Computed values

the (010) surface of β (C2/m) Ga2O3, bare, lowest termination found | r2SCAN+rVV10 (remark: not checked against measurements) | surface formation energy 1.78 J m-2
(110) surface of rock salt (Fm-3m) ZnO, Δμ(H2O) = -1.0 eV vs. the isolated molecule at 0 K, lowest surface-energy termination found | r2SCAN+rVV10 (remark: this method missed its lab check) | surface formation energy 1.07 J m-2